ωB97M-V//ωB97X-D3(BJ) run on gaseous VH(OEt)3, name: triethoxohydridovanadium finished: V 3d share of the extra electron's orbital in the relaxed anion = 88 %, O 2p share of the extra electron's orbital in the relaxed anion = 6 %, share of the extra electron's orbital in the relaxed anion that lies outside the free atoms' occupied shells = 4 %, root-mean-square radius of the extra electron's orbital in the relaxed anion = 1.1 Å